[r²SCAN+rVV10] ordered GeSe0.25S0.75 (space group P-1), Ir_Ge defect, an ordered alloy, on the 2i site with 2 S + 1 Se neighbours at a mean 2.48 Å: shortest Ir–S separation, defect charge +1 = 2.37 Å, Ir displacement from the ideal lattice site, charge state +1 = 0.91 Å, shortest Ir–S separation, defect charge 0 = 2.35 Å, Ir displacement from the ideal lattice site, charge state 0 = 0.90 Å, shortest Ir–S separation, defect charge -1 = 2.34 Å, Ir displacement from the ideal lattice site, charge state -1 = 0.92 Å
[HSE06 hybrid DFT] 3R-MoS2 (space group R3m), Ir_Mo defect: shortest Ir–S separation, defect charge +1 = 2.32 Å, Ir displacement from the ideal lattice site, charge state +1 = 0.28 Å, shortest Ir–S separation, defect charge 0 = 2.32 Å, Ir displacement from the ideal lattice site, charge state 0 = 0.30 Å, shortest Ir–S separation, defect charge -1 = 2.27 Å, Ir displacement from the ideal lattice site, charge state -1 = 0.60 Å